First-principles data

Q: What does PBEsol on HSE06 geometries give for Ca at the Al position next to Ca at the Al position in aluminum nitride (charge 0, spin 1, about C1 symmetry, nucleus: Al with 4 N at 1.85 to 1.95 Å, 4.93 Å from the atom with the most spin) (remark: the isotropic part lacks core polarization)?
A: The a$_{iso}$(²⁷Al) is -7.12 MHz and the b(²⁷Al) = (A$_{∥}$ − A$_{iso}$)/2 is 0.31 MHz.